Computed values

Q: What does r²SCAN give for KAuZn3 in #107?
A: The heat of formation is -0.11 eV per atom.

Task: estimate the r2SCAN+rVV10 result for Li2AlCl5 in #2.
Answer: heat of formation -1.98 eV per atom

Q: What does r²SCAN give for Zr2ReAg in #123?
A: The heat of formation is -0.21 eV per atom.

Q: What does r2SCAN+rVV10 give for KPb2Br5 in #140?
A: The heat of formation is -1.30 eV per atom.

Task: estimate the r²SCAN result for K2TiS3 in #63.
Answer: heat of formation -1.60 eV per atom

Task: estimate the r2SCANh result for Ca2AlVO6 in #14.
Answer: heat of formation -3.13 eV per atom

Q: What does PBEsol give for Ti2TcRh in #225?
A: The heat of formation is -0.74 eV per atom.

Q: What does HSE06 give for KAg3Se2 in #12?
A: The heat of formation is -0.52 eV per atom.

Q: What does r²SCAN give for SrIn2Sn2 in #12?
A: The heat of formation is -0.28 eV per atom.

Task: estimate the r²SCAN result for Hf2ZnB2 in #187.
Answer: heat of formation -0.64 eV per atom

Task: estimate the r2SCAN+rVV10 result for KHgCl in #129.
Answer: heat of formation -1.42 eV per atom

Q: What does r²SCAN give for Sr2ZrTeO6 in R-3?
A: The heat of formation is -2.68 eV per atom.

Task: estimate the r2SCAN+rVV10 result for SrTlSb in #62.
Answer: heat of formation -0.74 eV per atom

Q: What does r²SCAN give for NbS2 in #160?
A: The heat of formation is -1.19 eV per atom.
In experiments on NbS2 (phase not stated), the formation enthalpy is -356 kJ/mol (298.15 K).

Q: What does r²SCAN give for antifluorite Na2O?
A: The heat of formation is -1.34 eV per atom.
As measured, Na2O (Fm-3m) has a formation enthalpy of -99.4 kcal/mol (anti-fluorite, 298 K).

Q: What does PBEsol give for TlSe in #225?
A: The heat of formation is -0.26 eV per atom.
When TlSe (α, I4/mcm) is measured, the formation enthalpy is -61 kJ/mol, or -0.316 eV/atom (298.15 K, electrochemical cell).